Within GGA-PBE, HfNiAl4 in Cmcm is found to have a theoretical band gap of 0.00 eV.
bismuth monobromide (BiBr) in C2/m was studied in HSE06, where its theoretical band gap equals 1.14 eV.
Within HSE06, K2Sr2NCl3 in R-3m is found to have a theoretical band gap of 2.47 eV.
KLiF2 in P4/nmm was studied in r²SCAN0, where its theoretical band gap equals 10.24 eV.